Computed values

PBEsol ΔSCF on r2SCAN+rVV10 geometries run on bare, unpassivated amorphous InGaZnO4, surface Zn atom (bonded to 3 O, and to N of the adsorbate; 1.1 Å below the adsorbate-free surface's top heavy atom) beside reacted ZrCp(NMe2)3 (split into C9H17N2Zr (on O and Zn) and C2H6N (on Ga)), θ = 0.86 nm⁻² (remark: its lab check passed, but had no case like this; one small patch, and a learned potential made the glass; its calibration, in a metal, may not carry over; other products may be lower) finished: Zn 2p3/2 core-level binding energy (CLBE, from the surface's pre-adsorption vacuum level, aligned to one measured peak) = 1027.36 eV
r2SCAN + Boltzmann transport with a constant mean free path run on BaPt2Ga2 (space group P21/c), structure optimized with r2SCAN, axes chosen so that a > c > b (remark: this method missed its lab check; a component's sign depends on the scattering that is assumed; the bands' parts of the mean Hall coefficient nearly cancel, so unequal scattering could change even its sign; so anisotropic that a polycrystal's value can lie far from the mean) finished: directional mean of the ordinary Hall coefficient for ωcτ ≪ 1 at 295 K (RH < 0 for electrons) = 5.12 ×10⁻¹⁰ m³/C
one-shot HSE06 on r2SCAN+rVV10 orbitals and geometries run on a free-standing (011) film of 6 cation layers cut from polar orthorhombic (Pca21) HfO2, polar axis c, 1×2 cell, with 1 × (O²⁻ added on the positive face and O²⁻ taken off on the negative face) per 74 Å² cell (remark: not checked against measurements) finished: specific surface energy (mean of both faces) = 1.59 J m⁻², E_rel (reference: bulk monoclinic P21/c) = 687.2 meV per cation, energy of the parent bulk crystal relative to the bulk monoclinic (P21/c) phase = 71.9 meV per cation, energy change relative to the bare film per pair of surface charges added (negative = favorable) = -1.942 eV, shift in bulk-based ionization potential from the bare-slab value (averaged over both surfaces) = -0.04 eV
DFT-r2SCAN run on a-InGaZnO (In:Ga:Zn = 2:1:1), H atom (neighbours Zn at 1.73 Å (which has 3 O), In at 1.95 Å (4 O), In at 2.28 Å (5 O); nearest O at 2.87 and 2.89 Å) at an O vacancy holding one H (charge -1; as H on metal; the missing O was bonded to 3 In and 1 Zn; nearest metals Zn at 1.9 Å, In at 2.2 Å, In at 2.2 Å, In at 2.8 Å and Zn at 3.5 Å) (remark: such values missed their lab check, which had only other elements; a learned potential made the glass; it may ionize in a larger cell; metals trap two of the electrons, and in HSE06 such forms are almost never as stable as charge +1) finished: C_Q(²H) = 0.040 MHz, EFG asymmetry parameter η = 0.64
rev-vdW-DF2//r2SCAN+rVV10 run on methylated amorphous SiO2 (a model of SiOCH), with 2.8 Si-CH3 and 1.4 OH per nm², reaction O-H* + Ru(dmpd)2 → O-Ru(dmpd)* + Hdmpd (Ru(dmpd)2 = bis(2,4-dimethylpentadienyl)ruthenium), 1.45 nm² cell (remark: not checked against measurements; one patch of a glass that a learned potential made; the slab may have a lower form) finished: ΔE_rxn (separated reactants → adsorbed products) = -0.49 eV, overall reaction energy, separated reactants to separated products = 0.98 eV, desorption energy E_des of the gas-phase product = 1.47 eV
DD-PBE0 on HSE06 geometries run on diamond cubic Si (space group Fd-3m), interstitial Si, charge -1, spin 1/2, about C2v symmetry, nucleus: Si with 5 Si at 2.35 to 2.46 Å, 2.46 Å from the atom with the most spin, mean of 2 alike (remark: probably depends on the cell's size; sensitive to the k-mesh) finished: Voronoi spin population of the atom = 0.022 electrons
RPBE run on SnP (space group I4mm) (remark: not checked against measurements) finished: squared Drude plasma frequency (ħω_p)² along a = 69.9 eV², squared Drude plasma frequency (ħω_p)² along c = 6.60 eV²
a collision-limit estimate on ωB97M-V//PBE0-D3(BJ) with Lindemann falloff run on gas-phase reaction CH2CHCHCO → CH2CHCH + CO (remark: not checked against measurements; a species has a lower, rearranged form; the products need a change of spin) finished: lg(k_upper / s⁻¹) at 300 °C, 100 Pa of N2 = -7.4
HSE06 + Boltzmann transport with a constant mean free path run on RbAg5Se3 (space group P4/nbm), r2SCAN-relaxed structure (remark: the same calculation in r2SCAN missed its lab check; its Fermi surface is small, so slight doping could change this greatly; a component's sign depends on the scattering that is assumed; so anisotropic that a polycrystal's value can lie far from the mean) finished: weak-field ordinary Hall coefficient at 295 K with the magnetic field along the a axis = -4870 ×10⁻¹⁰ m³/C, ordinary part of the weak-field Hall coefficient at 295 K for H//c (RH < 0 if electron-like) = -2340 ×10⁻¹⁰ m³/C, directional mean of the ordinary Hall coefficient for ωcτ ≪ 1 at 295 K (RH < 0 for electrons) = -4020 ×10⁻¹⁰ m³/C
DFT-r2SCAN run on the asymmetric 83° grain boundary (1 0 -1)/(-3 3 -2) in C11b WSi2 finished: excess volume per area, ΔV/A = 0.24 Å, shortest Si-Si contact = 2.34 Å, d_min(Si-W) = 2.45 Å, shortest W-W contact = 3.00 Å
r2SCAN+rVV10//rev-vdW-DF2 run on CoSi(201) slab (space group P213), outer planes as cut: Co/Co/Si/Si at depths of 0.0/0.2/0.3/0.6 Å (remark: not checked against measurements) finished: workfunction = 4.46 eV [experimental value: CoSi (P213): work function 4.87 eV (polycrystal)]
LAK ΔSCF on r2SCAN geometries run on a-InGaZnO (In:Ga:Zn = 3:1:2), O atom (of those within 4 Å) whose 1s level changes most at interstitial H (charge -1) (remark: not checked against measurements; a learned potential made the glass; without the cell's charged background, about 0.2 eV higher per unit of positive charge; some sites aren't minima in HSE06; some sites include a lasting rearrangement of the glass; most sites probably have a lower form) finished: average O 1s chemical shift from the mean oxygen binding energy in the defect-free film (22 sites) = -0.27 eV, Eb(O 1s, lowest of 22 sites) − Eb(O 1s, defect-free film mean) = -0.85 eV, highest O 1s core-level shift among 22 sites, relative to the mean O 1s binding energy of the defect-free film = 0.15 eV, ΔBE(O 1s) vs. the defect-free film's O mean, avg. of the 7 sites bonded to 2 In + 1 Ga = -0.15 eV, ΔBE(O 1s) vs. the defect-free film's O mean, avg. of the 4 sites bonded to 2 In + 1 Zn = -0.55 eV
B3LYP-D4/C-PCM run on aqueous cleavage of the Si-O bond of SiF2-O in the ring SiF2O(SiH2O) (a cluster model of strained SiO2) by acid hydrolysis with H3O⁺, explicit solvation by 3 further H2O, 1 mol dm⁻³ etchant, by an associative mechanism (remark: this method missed its lab check; rough, as its top isn't a saddle; probably too high, as the hydronium must stay beside the bond) finished: ΔG at 25 °C from the lower to the upper of the two points defining the ωB97M-V barrier = 30.5 kJ mol⁻¹
ωB97M-V with measured sublimation enthalpies run on reaction Mo(PhEt)2(g) + 16 HCOOH(g) → Mo(s) + 32 CO(g) + 26 H2(g), PhEt: ethylbenzene (remark: this method missed its lab check) finished: 298 K reaction enthalpy = 25.22 eV
transition-state theory on rev-vdW-DF2//r2SCAN+rVV10 (no better than guessing on published processes) run on bare Mo(110) versus amorphous SiO2 with 4.1 OH per nm², initial uptake of (benzene)(1,3-cyclohexadiene)ruthenium with no inhibitor, precursor at 10 Pa (remark: this method missed its lab check on sticking probabilities; first steps on ideal surfaces, not a film's selectivity; one patch of a glass that a learned potential made; the limits are for a further step that takes 1 s or no time; the slab has a lower form; this approach missed its lab check on selectivity; uptake on Mo(110) may be too high; uptake on SiO2 may be too low) finished: lower limit of log10 of the uptake-rate ratio Mo(110)/SiO2 at 150 °C = 2.7, lower limit of log10 of the uptake-rate ratio Mo(110)/SiO2 at 250 °C = 3.2, lower limit of log10 of the uptake-rate ratio Mo(110)/SiO2 at 350 °C = 3.6, upper bound on log10 of the uptake-rate ratio, Mo(110) to SiO2, at 150 °C = 6.0, upper bound on log10 of the uptake-rate ratio, Mo(110) to SiO2, at 250 °C = 8.6, upper bound on log10 of the uptake-rate ratio, Mo(110) to SiO2, at 350 °C = 10.3
PBE0-D3(BJ) run on gas-phase reaction SiMe2(OMe)2 + NH3 → SiMe(NH2)(OMe)2 + CH4 finished: absolute value of the TS imaginary frequency = 1067 1/cm, N-H distance of the breaking bond at the TS = 1.152 Å, Si-C distance of the breaking bond at the TS = 2.464 Å, d(C-H) of the forming bond in the transition state = 1.567 Å, d(Si-N) of the forming bond in the transition state = 1.858 Å
transition-state theory with Eckart tunneling on ωB97M-V//ωB97X-D3(BJ) run on gas-phase ligand exchange between Rh(CH2CHCH2)(CO)2 and Al(CH3)3 to form Rh(CH3)(CO)2 and Al(CH2CHCH2)(CH3)2 (remark: not checked against measurements; in ωB97M-V at 300 °C it's limited by the products' separation, so only an upper bound) finished: log10 P_rxn (per collision, T = 100 °C, high-pressure limit) = -19.9, log10 P_rxn (per collision, T = 200 °C, high-pressure limit) = -15.4, log10 P_rxn (per collision, T = 300 °C, high-pressure limit) = -12.4, log10 P_rxn (per collision, T = 400 °C, high-pressure limit) = -10.4
DD-PBE0 run on fluorine interstitial (F_i) in a-In-Ga-Zn-O with In:Ga:Zn = 1:1:2, at a site where it rests at charge -1 as a fluoride ion, with F bonded to In at 2.15 Å, In at 2.19 Å, Zn at 2.20 Å, In at 2.28 Å, Fermi level at the conduction band minimum, against ½F2 (remark: a learned potential made the glass; not checked against measurements; one site in one model) finished: energy of formation for charge state -1 = -3.02 eV
scalar-relativistic MP2 run on pair of neutral Sr and Pb atoms in vacuum, lowest state found, E(AB) − E(A) − E(B) (remark: not checked against measurements) finished: interatomic potential at 1 Å = 285.5 eV
PW6B95-D3(BJ)//ωB97X-D3(BJ) run on oxidative addition reaction Pt(CH3)2(CO) + SiH4 → PtH(SiH3)(CH3)2(CO) in the gas phase (remark: the same calculation in ωB97M-V missed its lab check on transition metals' reaction enthalpies; the bond is only partly broken in the product) finished: reaction enthalpy ΔHr (298 K) = -71.7 kJ mol⁻¹
HSE06 ΔSCF run on a-Al2O3/a-SiO2 stack, O atom (bonded to 1 Si at 1.59 Å and 1 Al at 1.71 Å with an angle of 119°; 2.7 Å from the defect's centre; 0.4 Å into the amorphous SiO2 from the interface) at an O vacancy (charge +2; 1.2 Å into the amorphous Al2O3 from the interface) in a stack (remark: atoms' shifts narrowly missed their lab check; one small model of the interface; includes a wider rearrangement of the stack; includes this model's interface dipole) finished: O 1s core-electron binding energy shift (ΔCEBE), zeroed at the interior average of the amorphous Al2O3 film without the defect = 0.74 eV
a collision-limit estimate on ωB97M-V//PBE0-D3(BJ) run on gas-phase reaction Mn(allyl)2 → Mn(allyl) + allyl (remark: not checked against measurements; a ground state's spin is unsure) finished: common logarithm of an upper bound on the high-pressure-limit rate constant in s⁻¹ at 200 °C = -4.5, common logarithm of an upper bound on the high-pressure-limit rate constant in s⁻¹ at 300 °C = -0.2, common logarithm of an upper bound on the high-pressure-limit rate constant in s⁻¹ at 400 °C = 2.8
ωB97X-D3(BJ) run on gaseous AsH2Br, name: bromoarsine finished: As(center)–H(ligand) distance = 1.518 Å, distance between the arsenic and bromine atoms = 2.333 Å, Br-As-H bond angle = 95 deg, ∠H–As–H = 92 deg
rev-vdW-DF2 run on SiFI2 adsorbate on Ni-terminated δ-Ni2Si(100) (lattice axes b < a < c) (remark: this method missed its lab check; some starts fell apart, so it may be short-lived) finished: formation energy ΔEf with respect to gaseous HF, SiH4, HI and H2 = -5.09 eV
LC-ωPBE-D3(BJ)/SMD//B3LYP-D4 run on Al–O bond cleavage in Al(OH)2(H2O)-OAl(OH)2(H2O) (a cluster model of Al2O3) by H3PO4 in aqueous solution, 3 additional explicit waters, etchant concentration 1 mol L⁻¹, via initial coordination of the entering ligand to the metal, not the lowest route located (remark: this method missed its lab check; the metal has fewer neighbors than in many solids, so may react far more easily than its film; the metal may hold too few waters; ωB97M-V's barriers on metals are below measured ones; forms with a further bridge, which can be much lower, were left out) finished: Gibbs free energy of activation ΔG‡ at 25 °C for the greatest climb from the reactants or any previously reached minimum = 50.8 kJ mol⁻¹
detailed balance with unit sticking on optB88-vdW//rev-vdW-DF2 run on ScCp2Cl adsorbed on Sc/Si-terminated ScSi(010) (axes c < a < b) (remark: the same calculation in rev-vdW-DF2 missed its lab check on binding energies) finished: log₁₀ of the desorption rate coefficient in s⁻¹ at 200 °C = -8.8, log₁₀ of the desorption rate coefficient in s⁻¹ at 300 °C = -4.0, log₁₀ of the desorption rate coefficient in s⁻¹ at 400 °C = -0.8
HSE06 ΔSCF run on SiO2 on Si0.5Ge0.5(001) strained to Si, Si atom (bonded to 1 H at 1.48 Å, 2 Si at 2.37 to 2.40 Å and 1 Ge at 2.39 Å; 0.8 Å into the Si0.5Ge0.5 from the interface) in a stack (remark: atoms' shifts narrowly missed their lab check; one small model of the interface; the alloy is an ordered stand-in; the frozen core made Si's shifts 12% too large in test molecules) finished: ΔEB(Si 2p) referenced to the average line position inside the Si0.5Ge0.5 = 0.12 eV
LC-ωPBE-D3(BJ)/SMD//B3LYP-D4 run on aqueous cleavage of the Sn-O bond of Sn(OH)3-OGa(OH)2(H2O) (a cluster model of an oxide of In, Ga, Zn or Sn, such as IGZO or ITO) by acid hydrolysis with H3O⁺, microsolvated by 3 additional H2O, c(etchant) = 1 mol/L, bond hydrolysis (remark: this method missed its lab check; includes the metal's uptake of water; the metal may hold too few waters; forms with a further bridge, which can be much lower, were left out) finished: G(reactant complex) − G(separated reactants) at 25 °C = -61.1 kJ mol⁻¹, Gibbs energy of the transition state relative to the separated reactants (Sn-O breaks and H transfer, 25 °C) = -20.2 kJ/mol, Gibbs energy ΔG of the post-reactive complex relative to the reactants at infinite separation (25 °C) = -53.7 kJ mol⁻¹
a collision-limit estimate on CCSD(T)//PBE0-D3(BJ) run on gas-phase reaction Pb(NH2)2 → Pb(NH2) + NH2 (remark: not checked against measurements) finished: common logarithm of an upper bound on the high-pressure-limit rate constant in s⁻¹ at 200 °C = -10.4, common logarithm of an upper bound on the high-pressure-limit rate constant in s⁻¹ at 300 °C = -5.6, common logarithm of an upper bound on the high-pressure-limit rate constant in s⁻¹ at 400 °C = -2.3
r2SCAN+rVV10 run on one Al atom on free-standing graphene with a divacancy whose 4 rim atoms each carry one H, where it lands finished: QTAIM charge of Al = 0.79 e, Hirshfeld spin moment of Al = 0.14 μB, spin moment of the whole cell (N↑ − N↓) = 1 μB, nearest-neighbour Al–C distance = 2.32 Å
r2SCAN on HSE06 geometries run on alpha-quartz GeO2, B substitutional on Ge (B_Ge), charge +1, spin 1, about C1 symmetry, nucleus: O with 1 B at 1.44 Å and 1 Ge at 1.81 Å, 2.41 Å from the atom with the most spin (remark: a lower, rearranged state exists; the sign means little, as η is near 1) finished: ¹⁷O quadrupolar coupling constant CQ = 4.49 MHz
DFT-r2SCAN run on monoclinic β polymorph of Ga2O3 (C2/m) with O-site Se doping (site fraction 2.78%, dopant density 1.6×10²¹/cm³), periodic array of neutral dopants, site beside 3 Ga (1 of them tetrahedral), at the undoped r2SCAN lattice, no spin-orbit coupling (remark: not checked against measurements) finished: calculated mean energy of the second-lowest impurity band in the gap (above the valence band edge) = 0.80 eV, calculated bottom of the second-lowest impurity band in the gap (above the valence band edge) = 0.63 eV, calculated top of the second-lowest impurity band in the gap (above the valence band edge) = 0.91 eV, filling of the second-lowest impurity band in the gap = 100 %, share on Se of the second-lowest impurity band in the gap = 36 %, share on Se's neighbors of the second-lowest impurity band in the gap = 8 %